DFT-PBEsol predicts that Hf1 Li2 (space group P6/mmm, no. 191) has a density of states within about 0.2 eV of the Fermi level of 0.659 states/eV per atom, a mean Fermi velocity of 3.837 10⁵ m/s, a shear modulus (Hill average) of 25.93 GPa, a Young's modulus (Hill average) of 64.05 GPa, an elastic constant C11 of 63.67 GPa and an elastic constant C12 of 21.71 GPa.
DFT-PBEsol predicts that Al6 As3 Ga1 P4 (space group R3m, no. 160) (biaxially strained by -2% in the (11-20) plane) has a static permittivity of 11.1.
DFT (LDA) predicts that Al3 P5 Sb2 (space group I-4m2, no. 119) (under an applied pressure of 3 GPa) (remark: without LO-TO splitting) has a top optical phonon of 475 cm-1.
DFT (LDA) predicts that Hf1 O3 Sn1 (space group R-3c, no. 167) has a mean electronic relative permittivity of 7.266, a long-wavelength refractive index (mean over directions) of 2.696 and a birefringence (extraordinary less ordinary index) of 0.013.